We ran r2SCAN meta-GGA on BaMn2Ge2 (I4/mmm) and found that its solar absorptance αs (opaque) is 54 %, its daylight transmission at 10 nm thickness is 25 %, its spectral width of the hyperbolic regime is 0.00 eV and its mean interband ε″ (800–2500 nm) is 13.
When Cu2AuAsSe4 (I-42m) is calculated with r2SCAN meta-GGA, the solar absorptance αs (opaque) is 62 %, the daylight transmission at 10 nm thickness is 35 %, the spectral width of the hyperbolic regime is 0.00 eV and the mean interband ε″ (800–2500 nm) is 19.